First-principles data

| Formula | Symmetry | Case | Functional | Remark | Result |
|---|---|---|---|---|---|
| the gas-phase dissociative ionization e⁻ + CrBr4 → CrBr3 + Br⁺ + 2 e⁻ | - | - | PBE0-D3(BJ)//ωB97X-D3(BJ) | not checked against measurements | thermochemical threshold energy at 0 K 13.62 eV |
| XeF2-adsorbed hydroxylated anatase TiO2 (001) surface, 4.7 terminal OH groups/nm² | - | molecular adsorbate, areal density 0.78 nm⁻² | r2SCAN+rVV10 | the real surface's reconstruction is left out; at best metastable, as a reacted form is lower in r2SCAN+rVV10 | deformation energy of the surface 0.18 eV; deformation energy of the adsorbate 0.02 eV; interaction energy of the deformed adsorbate and surface -0.79 eV; nonlocal dispersion term of the adsorption energy -0.25 eV; zero-point energy change on adsorption 0.02 eV; highest harmonic wavenumber of the adsorbate 510 cm-1 |
| SiH2/Ru(10-11) | - | - | rev-vdW-DF2 | some starts fell apart, so it may be short-lived | net Bader charge on the adsorbate 0.28 e; work function change on adsorption (one adsorbate per 0.93 nm²) -0.18 eV; highest harmonic wavenumber of the adsorbate 2121 cm-1 |
| rearranged form of amorphous SiO2 with F | - | one impact of a neutral 25 eV Cl atom, incident along the normal, on a line that passes 0.56 Å from F 1.4 Å below the top and 0.92 Å from Si 2.3 Å below the top, slab at 0 K, at the moment of the greatest force on the projectile | r2SCAN molecular dynamics | the slab is thin for this impact; one trajectory, not a mean; a learned potential made the glass | depth of the projectile (below the host's highest atom, negative above it) 0.34 Å |
| bare Si(001) slab with the (2×1) reconstruction | - | band of the bend of SiH bonded to C and two Si (mixed with the C-Si stretch of SiH3 bonded to C; skeletal bend at C bonded to four Si; the higher in wavenumber of 2 such; one mode per cell) at the reacting site after the step SiH4(g) → SiH3* + H* (at the two atoms of one dimer (bare Si and bare C)), cell area 2.4 nm² | DFT-PBEsol | the product may have lower forms | harmonic wavenumber 783 cm-1 |
| pristine GaAs(001) c(4×4)β | - | reaction SiH4(g) → SiH3* + H* (dissociative adsorption) at the two atoms of one dimer (bare As and bare As), central member of a block of dimers, supercell area 1.28 nm² | transition-state theory on RPBE//r2SCAN+rVV10 | r2SCAN+rVV10 missed its lab check on barriers | log10 of the rate of crossing the barrier in s⁻¹ (from the gas at 1 Torr, per free site, 400 °C) -10.4; log10 of the rate of crossing the barrier in s⁻¹ (from the gas at 1 Torr, per free site, 550 °C) -7.8; log10 of the rate of crossing the barrier in s⁻¹ (from the gas at 1 Torr, per free site, 700 °C) -6.1 |
| polar orthorhombic (Pca21) Hf0.5Zr0.5O2 with Ge on 6.25% of the cation sites | - | (111) film at -2% biaxial strain, one quasi-random Hf15Zr15Ge2O64 cell, uniform polarization reversal with the polar and spacer layers swapping roles | DFT-r2SCAN | not checked against measurements | switching barrier 16.9 meV per formula unit; energy of the reversed state relative to the start, with the dopants left in place -0.4 meV per formula unit; spontaneous polarization (half the charge switched along c) 43.8 μC/cm² |
| aqueous oxidation of the Si-Si bond of SiH2(OH)-Si(GeH3)3 (a cluster model of SiGe) by peracetic acid | - | stepwise oxidation mechanism, 3 additional explicit waters, etchant concentration 1 mol/L | r2SCAN-D4/SMD//B3LYP-D4 | this method missed its lab check | Gibbs energy of the reactant complex relative to the separated reactants (25 °C) 22.2 kJ/mol; Gibbs energy of the intermediate relative to the separated reactants (adduct, 25 °C) 60.0 kJ/mol; Gibbs energy of the second transition state relative to the separated reactants (Si-O forms, Si-Si breaks and O-O breaks, 25 °C) 43.1 kJ/mol; Gibbs energy of the product complex relative to the separated reactants (25 °C) -476.0 kJ/mol |
| second intermediate in the aqueous cleavage of the Si-Si bond of Si(SiH3)(OH)2-SiH3 (a cluster model of silicon) by water (helped by ethylenediamine) | - | 3 further explicit waters, etchant at 1 mol/L, associative path; at this point: with the bond broken and a new group on the center | ωB97M-V/SMD//B3LYP-D4 | - | intrinsic atomic orbital charge on the central Si 1.53 e; intrinsic atomic orbital charge on the leaving Si -0.27 e |
| pristine W(110) | - | N atom (bonded to H and 2 C, and to W of the surface) of intact adsorbed imidazole, surface coverage 0.88 nm⁻² | r2SCAN ΔSCF on r2SCAN+rVV10 geometries | not checked against measurements | core-level N 1s binding-energy shift (relative to N bonded to H and 2 C in gaseous imidazole, after adding the adsorbate-free surface's work function) -2.05 eV; initial-state part of the N 1s shift (relative to N bonded to H and 2 C in gaseous imidazole, after adding the adsorbate-free surface's work function) 1.06 eV; final-state (screening) part of the N 1s shift (relative to N bonded to H and 2 C in gaseous imidazole, after adding the adsorbate-free surface's work function) -3.11 eV |
| gas-phase reaction RhCl(cod) + H2 → RhH(cod) + HCl | - | cod: 1,5-cyclooctadiene | r2SCAN-D4//PBE0-D3(BJ) | not checked against measurements | reaction enthalpy at 298 K 133.9 kJ/mol |
| NiLaC2 | Amm2 | structure optimized with r2SCAN, axes chosen so that c > b > a | DFT-r2SCAN | - | ballistic conductance per area (across the (111) plane) 0.485 ×10¹⁵ S/m² |
| gaseous BMe2(OiPr) | - | name: isopropoxydimethylborane | ωB97M-V without VV10//ωB97X-D3(BJ) | not checked against measurements | mean static electronic polarizability 12.3 Å³ |
| In-Ga-Zn oxide (amorphous, 2:1:2 metal atomic ratio) | - | O atom (bonded to 3 In and 1 Ga; 2.63 Å from the defect) at an O vacancy holding two H (charge +2; as one H on metal and a hydroxyl; the missing O was bonded to 2 In and 2 Zn; nearest metals In at 2.2 Å, In at 2.6 Å, Zn at 2.7 Å, Zn at 3.0 Å and In at 3.8 Å) | HSE06 on r2SCAN geometries | such values missed their lab check; a learned potential made the glass; the structure isn't a minimum in HSE06 | quadrupole coupling C_Q of ¹⁷O 3.03 MHz |
| amorphous Ga-Zn oxide (Ga:Zn = 1:1) | - | Zn atom (with a share of the trapped electrons; neighbours O at 1.99, 2.02 and 2.02 Å; nearest metal Ga at 2.62 Å; 1.97 Å from the defect) at an O vacancy holding one H (charge -1; as H on metal; the missing O was bonded to 1 Ga and 3 Zn; nearest metals Ga at 1.5 Å, Zn at 1.7 Å, Zn at 1.8 Å, Zn at 2.0 Å and Ga at 3.3 Å) | HSE06 on r2SCAN geometries | such values missed their lab check; a learned potential made the glass; metals trap two of the electrons, and in HSE06 such forms are almost never as stable as charge +1 | quadrupole coupling C_Q of ⁶⁷Zn 20.9 MHz; field-gradient asymmetry η 0.48 |
| unsupported (001) nanosheet comprising 6 cationic layers of m-Hf0.5Zr0.5O2 (P21/c) | - | Hf/Zr on alternate atomic planes, both surfaces substituted, each with 1 × (3 O → 2 N) per 27 Å² cell | HSE06 on r2SCAN+rVV10 geometries | not checked against measurements; the k-mesh can miss a band edge | electron affinity (from the bulk band edge, face with the higher vacuum level) 3.35 eV; electron affinity (from the bulk band edge, face with the lower vacuum level) 3.25 eV |